Simulation summary

We ran revTPSS on MgCN2 (R-3m) and found that its volume is 11.0 Å³/atom.